Ru(acac)3(ad) → Ru(CH3C(O)CHC(CH2)O)(acac)2(ad) + H(ad) at the ruthenium (10-11) surface, acac: acetylacetonate | optB88-vdW//rev-vdW-DF2 (remark: the same calculation in rev-vdW-DF2 missed its lab check; close to its periodic image, so may depend on the cell's size) | reaction barrier measured from the adsorbed reactant: 0.11 eV
Rh(hfac)(CO)2* → Rh(CF3C(O)CC(CF3)O)(CO)2* + H* on Rh(111) at 23.5 B per nm² precoverage, 1.57 nm² cell, hfac: hexafluoroacetylacetonate | optB88-vdW//rev-vdW-DF2 (remark: the same calculation in rev-vdW-DF2 missed its lab check on clean surfaces' barriers; the surface itself rearranges; the layer has a lower arrangement that the search missed; the barrier may be too high, as the path starts above the reactants' lowest state; the layer rearranges into a higher form than its reference, and a lower one may exist; the search may have missed a lower arrangement of the layer; only an estimate, as no saddle converged) | reaction barrier measured from the adsorbed reactant: 2.02 eV